Relaxed structures from a DFT study of Mo(HBr)NBr3 adsorbed on Mo/N-terminated β-Mo2N(001)

They can include metastable forms and reference structures, such as a clean host or a free molecule. Learned potentials proposed many of the starting structures, and made any amorphous part.

A slab (Br4HMo73N37), relaxed in rev-vdW-DF2 with the first 72 atoms held:
115
Lattice="12.0037 0 0 -3.0009 9.0027 0 0 0 27.5" pbc="T T F"
Mo 1.511 1.5 6
Mo 7.512 1.5 6
Mo -1.49 4.501 6
Mo 4.511 4.501 6
Mo 1.51 7.502 6
Mo 7.512 7.502 6
N 0.01 0 6.094
N 6.012 0 6.094
N 3.011 3.001 6.094
N 9.013 3.001 6.094
N 0.01 6.002 6.094
N 6.012 6.002 6.094
Mo 4.511 1.5 6.189
Mo 10.513 1.5 6.189
Mo 1.511 4.501 6.189
Mo 7.512 4.501 6.189
Mo -1.49 7.502 6.189
Mo 4.511 7.502 6.189
Mo 3.011 0 7.997
Mo 9.013 0 7.997
Mo 0.01 3.001 7.997
Mo 6.012 3.001 7.997
Mo 3.011 6.002 7.997
Mo 9.013 6.002 7.997
N 1.511 1.5 8.091
N 7.512 1.5 8.091
N -1.49 4.501 8.091
N 4.511 4.501 8.091
N 1.51 7.502 8.091
N 7.512 7.502 8.091
Mo 0.01 0 8.185
Mo 6.012 0 8.185
Mo 3.011 3.001 8.185
Mo 9.013 3.001 8.185
Mo 0.01 6.002 8.185
Mo 6.012 6.002 8.185
Mo 4.511 1.5 9.993
Mo 10.513 1.5 9.993
Mo 1.511 4.501 9.993
Mo 7.512 4.501 9.993
Mo -1.49 7.502 9.993
Mo 4.511 7.502 9.993
N 3.011 0 10.088
N 9.013 0 10.088
N 0.01 3.001 10.088
N 6.012 3.001 10.088
N 3.011 6.002 10.088
N 9.013 6.002 10.088
Mo 1.511 1.5 10.182
Mo 7.512 1.5 10.182
Mo -1.49 4.501 10.182
Mo 4.511 4.501 10.182
Mo 1.51 7.502 10.182
Mo 7.512 7.502 10.182
Mo 0.01 0 11.99
Mo 6.012 0 11.99
Mo 3.011 3.001 11.99
Mo 9.013 3.001 11.99
Mo 0.01 6.002 11.99
Mo 6.012 6.002 11.99
N 4.511 1.5 12.084
N 10.513 1.5 12.084
N 1.511 4.501 12.084
N 7.512 4.501 12.084
N -1.49 7.502 12.084
N 4.511 7.502 12.084
Mo 3.011 0 12.178
Mo 9.013 0 12.178
Mo 0.01 3.001 12.178
Mo 6.012 3.001 12.178
Mo 3.011 6.002 12.178
Mo 9.013 6.002 12.178
N 3.002 3.013 14.043
N 9.017 3.001 14.049
N -0.007 6.013 14.046
N 3.01 9.001 14.037
N 0.007 0.002 14.055
Mo 1.529 1.512 14.127
Mo 7.495 1.488 14.124
Mo 4.509 4.477 14.129
N 6.024 5.995 14.051
Mo 1.519 7.527 14.141
Mo 4.516 1.494 14.239
Mo -1.493 4.497 14.164
Mo 7.539 4.526 14.249
Mo 7.516 7.501 14.166
Mo 10.519 1.509 14.266
Mo 1.499 4.518 14.257
Mo -1.522 7.483 14.252
Mo 4.503 7.489 14.263
Mo 9.019 0.002 15.968
Mo 0.002 3.007 15.978
Mo 9.036 3.016 16.047
Mo -0.001 5.986 16.037
Mo 3.007 6.002 15.966
Mo 6.008 6.042 16.043
Mo 9.009 6.005 15.962
Mo 3.022 0.036 16.061
Mo 3.06 2.966 16.124
Mo 5.992 2.978 16.053
Mo 8.972 8.993 16.052
Mo 5.938 0.059 16.196
N 1.447 1.516 16.208
N 7.569 1.489 16.218
N 4.515 4.551 16.213
N 1.5 7.456 16.245
N -1.503 4.519 16.352
N 7.516 7.492 16.361
N 5.88 0.126 18.203
Mo 4.569 1.46 18.25
Br 2.659 3.389 18.64
Br 6.314 3.369 18.579
Br -0.366 8.751 18.591
H 3.324 8.668 19.006
Br 4.727 1.31 20.81

A slab (Br4HMo73N37), relaxed in rev-vdW-DF2 with the first 72 atoms held:
115
Lattice="12.0037 0 0 -3.0009 9.0027 0 0 0 27.5" pbc="T T F"
Mo 1.511 1.5 6
Mo 7.512 1.5 6
Mo -1.49 4.501 6
Mo 4.511 4.501 6
Mo 1.51 7.502 6
Mo 7.512 7.502 6
N 0.01 0 6.094
N 6.012 0 6.094
N 3.011 3.001 6.094
N 9.013 3.001 6.094
N 0.01 6.002 6.094
N 6.012 6.002 6.094
Mo 4.511 1.5 6.189
Mo 10.513 1.5 6.189
Mo 1.511 4.501 6.189
Mo 7.512 4.501 6.189
Mo -1.49 7.502 6.189
Mo 4.511 7.502 6.189
Mo 3.011 0 7.997
Mo 9.013 0 7.997
Mo 0.01 3.001 7.997
Mo 6.012 3.001 7.997
Mo 3.011 6.002 7.997
Mo 9.013 6.002 7.997
N 1.511 1.5 8.091
N 7.512 1.5 8.091
N -1.49 4.501 8.091
N 4.511 4.501 8.091
N 1.51 7.502 8.091
N 7.512 7.502 8.091
Mo 0.01 0 8.185
Mo 6.012 0 8.185
Mo 3.011 3.001 8.185
Mo 9.013 3.001 8.185
Mo 0.01 6.002 8.185
Mo 6.012 6.002 8.185
Mo 4.511 1.5 9.993
Mo 10.513 1.5 9.993
Mo 1.511 4.501 9.993
Mo 7.512 4.501 9.993
Mo -1.49 7.502 9.993
Mo 4.511 7.502 9.993
N 3.011 0 10.088
N 9.013 0 10.088
N 0.01 3.001 10.088
N 6.012 3.001 10.088
N 3.011 6.002 10.088
N 9.013 6.002 10.088
Mo 1.511 1.5 10.182
Mo 7.512 1.5 10.182
Mo -1.49 4.501 10.182
Mo 4.511 4.501 10.182
Mo 1.51 7.502 10.182
Mo 7.512 7.502 10.182
Mo 0.01 0 11.99
Mo 6.012 0 11.99
Mo 3.011 3.001 11.99
Mo 9.013 3.001 11.99
Mo 0.01 6.002 11.99
Mo 6.012 6.002 11.99
N 4.511 1.5 12.084
N 10.513 1.5 12.084
N 1.511 4.501 12.084
N 7.512 4.501 12.084
N -1.49 7.502 12.084
N 4.511 7.502 12.084
Mo 3.011 0 12.178
Mo 9.013 0 12.178
Mo 0.01 3.001 12.178
Mo 6.012 3.001 12.178
Mo 3.011 6.002 12.178
Mo 9.013 6.002 12.178
N 3.02 2.997 14.043
N 0.005 6.011 14.044
N -0.004 0.011 14.051
Mo 1.516 1.523 14.128
N 9.01 3 14.054
Mo -1.471 4.509 14.124
Mo 4.504 4.483 14.137
N 6.016 6 14.058
Mo 1.494 7.488 14.139
N 3.023 8.991 14.053
Mo 7.523 1.498 14.163
Mo 1.504 4.496 14.225
Mo 7.508 7.505 14.165
Mo 4.507 1.475 14.253
Mo 10.495 1.492 14.262
Mo 7.509 4.493 14.27
Mo -1.491 7.53 14.258
Mo 4.55 7.53 14.256
Mo 3.004 0.001 15.965
Mo 6.024 0.028 16.04
Mo 6.015 2.995 15.974
Mo 9.005 5.997 15.97
Mo 5.998 8.988 15.967
Mo 8.991 8.98 16.045
Mo 0.007 3.009 16.054
Mo 8.979 2.982 16.053
Mo 2.951 3.056 16.111
Mo 0.073 5.953 16.114
Mo 2.987 5.968 16.086
Mo 6.052 6.013 16.051
N 1.503 1.46 16.215
N 4.582 4.483 16.239
N 10.455 4.512 16.206
N 1.508 7.56 16.246
N 7.522 1.485 16.359
N 7.504 7.514 16.361
N 2.863 5.845 18.116
Mo 1.63 4.628 18.206
Br -0.441 2.565 18.593
Br 3.28 2.627 18.669
Br -0.366 6.292 18.659
Br 1.547 4.705 21.054
H 2.611 3.752 21.26

A slab (Br4HMo73N37), relaxed in rev-vdW-DF2 with the first 72 atoms held:
115
Lattice="12.0037 0 0 -3.0009 9.0027 0 0 0 27.5" pbc="T T F"
Mo 1.511 1.5 6
Mo 7.512 1.5 6
Mo -1.49 4.501 6
Mo 4.511 4.501 6
Mo 1.51 7.502 6
Mo 7.512 7.502 6
N 0.01 0 6.094
N 6.012 0 6.094
N 3.011 3.001 6.094
N 9.013 3.001 6.094
N 0.01 6.002 6.094
N 6.012 6.002 6.094
Mo 4.511 1.5 6.189
Mo 10.513 1.5 6.189
Mo 1.511 4.501 6.189
Mo 7.512 4.501 6.189
Mo -1.49 7.502 6.189
Mo 4.511 7.502 6.189
Mo 3.011 0 7.997
Mo 9.013 0 7.997
Mo 0.01 3.001 7.997
Mo 6.012 3.001 7.997
Mo 3.011 6.002 7.997
Mo 9.013 6.002 7.997
N 1.511 1.5 8.091
N 7.512 1.5 8.091
N -1.49 4.501 8.091
N 4.511 4.501 8.091
N 1.51 7.502 8.091
N 7.512 7.502 8.091
Mo 0.01 0 8.185
Mo 6.012 0 8.185
Mo 3.011 3.001 8.185
Mo 9.013 3.001 8.185
Mo 0.01 6.002 8.185
Mo 6.012 6.002 8.185
Mo 4.511 1.5 9.993
Mo 10.513 1.5 9.993
Mo 1.511 4.501 9.993
Mo 7.512 4.501 9.993
Mo -1.49 7.502 9.993
Mo 4.511 7.502 9.993
N 3.011 0 10.088
N 9.013 0 10.088
N 0.01 3.001 10.088
N 6.012 3.001 10.088
N 3.011 6.002 10.088
N 9.013 6.002 10.088
Mo 1.511 1.5 10.182
Mo 7.512 1.5 10.182
Mo -1.49 4.501 10.182
Mo 4.511 4.501 10.182
Mo 1.51 7.502 10.182
Mo 7.512 7.502 10.182
Mo 0.01 0 11.99
Mo 6.012 0 11.99
Mo 3.011 3.001 11.99
Mo 9.013 3.001 11.99
Mo 0.01 6.002 11.99
Mo 6.012 6.002 11.99
N 4.511 1.5 12.084
N 10.513 1.5 12.084
N 1.511 4.501 12.084
N 7.512 4.501 12.084
N -1.49 7.502 12.084
N 4.511 7.502 12.084
Mo 3.011 0 12.178
Mo 9.013 0 12.178
Mo 0.01 3.001 12.178
Mo 6.012 3.001 12.178
Mo 3.011 6.002 12.178
Mo 9.013 6.002 12.178
Mo -1.495 4.529 13.939
N 3.013 3.003 14.04
N 0.022 6.003 14.042
N -2.982 8.996 14.048
N 6.021 0.003 14.07
Mo 1.518 1.481 14.067
N 9.039 3.022 14.11
N 6.011 6.013 14.06
Mo 7.537 1.527 14.174
Mo 10.503 1.468 14.23
Mo 4.479 4.529 14.159
Mo 1.581 4.559 14.222
Mo 4.437 7.433 14.238
Mo 1.504 7.473 14.187
Mo 7.533 7.528 14.189
Mo 4.507 1.496 14.262
Mo 7.536 4.503 14.258
Mo -1.498 7.487 14.28
Mo 3.06 3.008 16.035
Mo 5.959 3.016 15.966
N -1.501 4.534 15.983
Mo 8.995 5.93 15.97
Mo 3.033 6.018 15.992
Mo 6.037 5.982 16.044
Mo 0.006 9.002 15.977
Mo 9.014 0.019 16.063
Mo 11.985 0.024 16.123
Mo -0.022 2.997 16.095
Mo 0.101 5.998 16.07
Mo 2.978 8.988 16.057
N 1.58 1.496 16.16
Mo 9.015 2.814 16.159
N 7.33 1.505 16.301
N 7.505 7.476 16.323
N 4.504 4.54 16.353
N 1.532 7.507 16.363
N 9.647 1.1 17.547
Mo 10.898 2.217 18.216
Br 0.759 4.567 18.3
Br 8.997 4.146 18.526
Br 0.414 0.165 18.743
Br 11.065 2.468 21.072
H 10.257 3.663 21.141
